DFT results

| Formula | Case | Method | Remark | Result |
|---|---|---|---|---|
| amorphous SiO<sub>2</sub> slab bearing 4.1 OH per square nanometer of surface | band of the C-H stretch of CH bonded to two C and Hf (5 modes per cell) at the reacting site before the step O-H* + (O)2Hf(C5H5)(NMe2)* → (O)3Hf(C5H5)* + HNMe2 (earlier: HfCp(NMe2)3 binds at O-H and loses NMe2 as HNMe2, then the grafted group loses NMe2 as HNMe2 to another O-H), A<sub>cell</sub> = 1.5 nm² | rev-vdW-DF2 | such values missed their lab check in r2SCAN+rVV10; one small patch, and a learned potential made the glass | intensity-weighted ⟨ν̃_harm⟩ 3136 1/cm |
| uncovered (0001) face of ruthenium | band of the symmetric Ru-C stretch of CH2 bonded to C and three Ru (mixed with the skeletal bend at Ru bonded to C and 9 Ru; 2 modes per cell) at the reacting site after the step ZnEt* → Zn* + Et* (earlier: ZnEt2 dissociates at its bond to Et), A<sub>cell</sub> = 1.0 nm² | r2SCAN+rVV10 | such values missed their lab check in r2SCAN+rVV10; the product may have lower forms | intensity-weighted ⟨ν̃_harm⟩ 358 1/cm; harmonic band position after H → D exchange 336 1/cm |
| aluminum nitride | interstitial H atom neighboring an Y substitutional on Al (H<sub>i</sub>–Y<sub>Al</sub>), charge -1, Cs symmetry, local vibrational mode: the 2nd highest of 3 | PBEsol at r2SCAN's lattice | - | vibrational frequency in the harmonic approximation 1475 1/cm |
| gallium nitride | interstitial Be atom neighboring a Fe substitutional on Ga (Be<sub>i</sub>–Fe<sub>Ga</sub>), charge 0, Cs symmetry, local vibrational mode: the 4th highest of 4 found about its light atoms, in a phonon gap | r2SCAN meta-GGA | its lab check passed, but had no case like this | vibrational frequency in the harmonic approximation 375 1/cm |
| hydroxyl-covered (0001) face of alpha-Al<sub>2</sub>O<sub>3</sub> with 15.3 bridged OH groups/nm² | band of the rock of SiH2 bonded to Cl and O (mixed with the antisymmetric Al-O stretch of O bonded to two Al and Si; one mode per cell) at the reacting site after the step O-H* + SiH2Cl2 → O-SiH2Cl* + HCl, A<sub>cell</sub> = 1.4 nm² | rev-vdW-DF2 | such values missed their lab check in r2SCAN+rVV10; the product may have lower forms | vibrational frequency in the harmonic approximation 651 1/cm |
| hydroxylated m-HfO<sub>2</sub>(-111) with 2.3 terminal and 2.3 bridging OH groups per nm² | band of the bend of OH bonded to two Hf (the lower in wavenumber of 2 such; 2 modes per cell) at the reacting site before the step O-H* + ZrCl4 → O-ZrCl3* + HCl, A<sub>cell</sub> = 1.3 nm² | DFT (PBEsol) | such values missed their lab check in r2SCAN+rVV10 | intensity-weighted ⟨ν̃_harm⟩ 1014 1/cm |
| indium phosphide | P antisite on the In site neighboring a Mg substitutional on In (PIn–MgIn), charge 0, C1 symmetry, local vibrational mode: the 2nd highest of 12 found about its light atoms | r2SCAN meta-GGA | further local modes may be missing | vibrational frequency in the harmonic approximation 372 1/cm; harmonic frequency calculated in the 64-atom host supercell with one k-point 377 1/cm; harmonic wavenumber ν̃ of the ²⁶Mg-labelled defect (²⁶Mg replacing ²⁴Mg) 366 1/cm |
| β-Si3N4(0001) with 6.0 NH2 and 6.0 NH per nm² | band of the bend of CH bonded to two C and Ru (mixed with the C-C stretch of CH bonded to two C and Ru; the highest in wavenumber of 4 such; one mode per cell) at the reacting site after the step N-H* + Ru(EtCp)(dmpd) → N-Ru(EtCp)* + Hdmpd (dmpd = 2,4-dimethylpentadienyl), 1.5 nm² cell | DFT (PBEsol) | such values missed their lab check in r2SCAN+rVV10; the product may have lower forms | vibrational frequency in the harmonic approximation 1380 1/cm |
| dimerized Si(100) slab (2×1 reconstruction, one terminal H per dimer atom) | gain peak (mostly the Si-H stretch of SiH bonded to three Si; the 3rd highest in wavenumber of 3 such) in the infrared difference spectrum (after less before, reacting groups only, field normal to the surface, 20 cm-1 line width) of the step Si-H* + Ir(acac)3 → Si-Ir(acac)2* + Hacac, A<sub>cell</sub> = 1.2 nm² | r2SCAN+rVV10 | the product may have lower forms | vibrational frequency in the harmonic approximation 2129 1/cm |
| amorphous InGaZnO4 with 6.9 OH per nm² | band of the symmetric C-H stretch of CH3 bonded to C (one mode per cell) at the reacting site before the step O-H* + O-ZnEt* → (O)2Zn* + C2H6 (earlier: ZnEt2 binds at O-H and loses Et as C2H6), 1.2 nm² cell | DFT (PBEsol) | such values missed their lab check in r2SCAN+rVV10; one small patch, and a learned potential made the glass | vibrational frequency in the harmonic approximation 2923 1/cm |
| uncovered (111) face of iridium | band of the symmetric Ir-O stretch of O bonded to three Ir (one mode per cell) at the reacting site after the step MoO2Cl2 → MoOCl2* + O*, A<sub>cell</sub> = 1.0 nm² | r2SCAN+rVV10 | such values missed their lab check in r2SCAN+rVV10; the product may have lower forms | vibrational frequency in the harmonic approximation 535 1/cm |
| 4H-SiC(0001), with one H on each top Si atom | band of the symmetric C-H stretch of CH3 bonded to N (6 modes per cell) at the reacting site after the step Si-H* + Hf(NMe2)4 → Si-Hf(NMe2)3* + HNMe2, 1.0 nm² cell | DFT (PBEsol) | the product may have lower forms | intensity-weighted ⟨ν̃_harm⟩ 2870 1/cm |
| uncovered (110) face of molybdenum | band of the C-H stretch of CH3 bonded to two Mo and Pt (the 3rd highest in wavenumber of 3 such; one mode per cell) at the reacting site after the step Pt(MeCp)Me3 → Pt(MeCp)Me2* + Me*, A<sub>cell</sub> = 1.1 nm² | rev-vdW-DF2 | such values missed their lab check in r2SCAN+rVV10; other bonds also changed, which the equation doesn't show; the product may have lower forms | vibrational frequency in the harmonic approximation 2161 1/cm |